Computed values

| formula | symmetry | case | functional | remark | result | experiment |
|---|---|---|---|---|---|---|
| Ga3PAs2 | P3m1 | neutral P monovacancy, 24-site supercell | PBE | doubtful: the moment doesn't fit the electron count, so bands are partly filled on this k-mesh | net spin magnetic moment per cell 0.774 Bohr magnetons; largest on-site spin moment 0.039 Bohr magnetons | - |
| spinel hafnium(IV) nitride | - | - | PBE | - | theoretical largest gap near E_F 0.832 eV; theoretical highest occupied to lowest unoccupied eigenvalue gap 0.832 eV | Hf3N4 (cubic (c-Hf3N4), I-43d): band gap = 1.8 eV |